Simulation summary

| Formula | Method | Remark | Result |
|---|---|---|---|
| film of Pt₂Si(101) on AlP(110) | r²SCAN+rVV10 with HSE06 band edges | this method failed a lab check: a barrier's change between two metals on one substrate | n-SBH 0.941 eV; p-SBH 1.32 eV |
| LaSeF(101̄0)/AlAs(110) junction | r²SCAN+rVV10 | - | ideal work of separation 0.690 J/m²; d_min (film–substrate) 1.73 Å; interface dipole -1.28 eV |
| PdCu₃(100)/PbS(100) junction | r²SCAN+rVV10 | this method failed a lab check: work of separation | ideal work of separation 1.49 J/m² |
| P-3m1 Tm2O2S(01-11) on Ia-3 Y2O3(110) | r²SCAN+rVV10 | - | ideal work of separation 1.76 J/m²; d_min (film–substrate) 2.22 Å; interface dipole 1.98 eV |
| CuScO₂(112̄0)/Bi₂SiO₅(100) | r²SCAN+rVV10 with HSE06 band edges | - | valence band offset of CuScO₂ with respect to Bi₂SiO₅ 2.13 eV; conduction band offset of CuScO₂ with respect to Bi₂SiO₅ 2.04 eV |
| RuSi(110)/LiBr(110) junction | r²SCAN+rVV10 | - | ideal work of separation 0.525 J/m²; d_min (film–substrate) 2.68 Å; interface dipole 1.05 eV |
| ZnFe₂O₄(110)/SrBiO₃(010) junction | r²SCAN+rVV10 | - | ideal work of separation 2.01 J/m²; d_min (film–substrate) 1.94 Å; interface dipole 1.41 eV |
| P-421m BaTe3(100) on F-43m GaAs(111)A, fit 3 | r²SCAN+rVV10 | - | ideal work of separation 0.795 J/m²; d_min (film–substrate) 2.54 Å; interface dipole 0.367 eV |